Computed values

Formula, Case, Method, Remark, O 1s BE shift (initial state only) vs. mean O BE of the defect-free film [eV], "O 1s binding energy shift without final-state effects, relative to the same atom in the absence of the defect [eV]"
amorphous In-Ga-Zn oxide (In:Ga:Zn = 3:2:1), "O atom (bonded to 2 In, 1 Ga and 1 Zn; 3.77 Å from the defect) at an O vacancy with one H 2.9 Å away (charge -1; as H on metal; the missing O was bonded to 1 In, 1 Ga and 2 Zn; the metals nearest to the vacant site are Ga at 1.7 Å, In at 1.9 Å, Zn at 2.2 Å, Zn at 2.3 Å and In at 3.6 Å)", r2SCAN, "not checked against measurements; a learned potential made the glass; it may ionize in a larger cell; metals trap two of the electrons, and in HSE06 such forms are almost never as stable as charge +1; without the cell's charged background, about 0.2 eV higher per unit of positive charge; with the core hole its sign may differ", 0.52, -0.03